Simulation summary

compound; space group; theory; result
TaNbPd4; Pmmm; r2SCAN meta-GGA; "Ta 5d orbital occupancy per atom 3.8; barycentre of the filled part of the Ta 5d band referenced to the Fermi energy -2.72 eV; Nb 4d orbital occupancy per atom 4.1; barycentre of the filled part of the Nb 4d band referenced to the Fermi energy -2.50 eV; Pd 4d orbital occupancy per atom 9.2; barycentre of the filled part of the Pd 4d band referenced to the Fermi energy -3.50 eV"
AtCl4Rb5; C2/m; r²SCAN+rVV10; formation energy per atom -2.1 eV/atom